First-principles data

formula & symmetry & theory & stiffness coefficient c11 [GPa] & stiffness coefficient c12 [GPa] & stiffness coefficient c13 [GPa] & stiffness coefficient c33 [GPa] & stiffness coefficient c44 [GPa] & stiffness coefficient c66 [GPa] \\
\hline
Co2RuZnN & #123 & r²SCAN & 364 & 166 & 124 & 469 & 96.8 & 107 \\